Computed values

Formula	Symmetry	System	Method	Result
trigonal Al6SbAs5	#157	-	HSE06@PBE	calculated band gap 2.05 eV
hexagonal CrTaS4	#187	neutral antisite chromium on the tantalum sublattice, 24-atom cell	r2SCAN	density of states within about 0.4 eV of the Fermi level 0.389 states/eV per atom; spin polarisation near the Fermi level 28.72 %; net spin moment of the cell 9 μB; largest spin moment on one atom 2.379 μB
monoclinic MgSn2O3(010) surface	#11	6.0 Å film	LAK	ionization potential 4.76 eV
rhombohedral Ti4NbAl2C3	#160	substitutional boron on the carbon site (site 1 of 3), 1 in 12	SevenNet-l3i5 (machine-learned potential)	substitution energy 0.68 eV